Crystal & Case & Theory & Remark & Nearest-neighbor distance from adsorbate Al to surface Al [angstrom] & Shortest adsorbate-to-substrate Al–Ti bond distance [angstrom] & Shortest adsorbate-to-substrate Cl–Al bond distance [angstrom] & Longest Al–C bond in the adsorbed species [angstrom] & Intra-adsorbate Al–Cl bond length [angstrom] \\
\hline
Al(CH3)2Cl adsorbed on Al-terminated γ-TiAl(110) precovered with 8.8 CH3 per nm² & 1.37 nm² cell & rev-vdW-DF2 & the surface itself rearranges; the layer rearranges into a lower form than its reference; an adsorbed state may be short-lived; the layer has a lower arrangement that the search missed; the search may have missed a lower arrangement of the layer; may include a further rebuilding of the surface; the layer is metastable & 3.01 & 3.04 & 2.35 & 2.01 & 2.38 \\